Calculated properties

Crystal  Symmetry  Case  Theory  Remark  Result
ScAuAg  I4mm  -  WC  -  density of states within about 0.2 eV of the Fermi energy 0.379 states/eV per atom; average electron speed at the Fermi level 5.386 10⁵ m/s
AcN4VZn2  I-42m  +2% [001] uniaxial strain  DFT (r2SCAN)  -  static dielectric constant κ 21.5
BaO3  Aea2  P = 10 GPa  r²SCAN+D3(BJ)  without LO-TO splitting  highest optical phonon frequency at Γ 962 1/cm
Cu2Sc2S3Te  C2  -  DFT-PBEsol  -  polycrystalline transverse sound velocity 2.737 km/s; ΘD (elastic) 340.8 K